Computed values

We ran DFT-r2SCAN on Ag2BeSiO4 (I-4) and found that its net magnetization is 0.00 Bohr magnetons per atom.